compound & space group & theory & result \\
\hline
Pd5AgTe & P4/mmm & DFT-PBEsol & lowest optical phonon at the zone centre (negative if imaginary) 95.58 cm⁻¹; resistivity from phonons at 300 K (in the basal plane) 9.692 μΩ cm; resistivity from phonons at 300 K (along c) 6.880 μΩ cm; electron-phonon coupling constant λ 0.185; electrons' mean free path at 300 K 16.78 nm \\
CSi11 & P-4m2 & DFT-r2SCAN & formation energy 0.14 eV per atom \\